As4 K1 N3 O6 (space group P6/mmm) / r2SCAN+D3(BJ) / median energy of the optical transitions 7.707 eV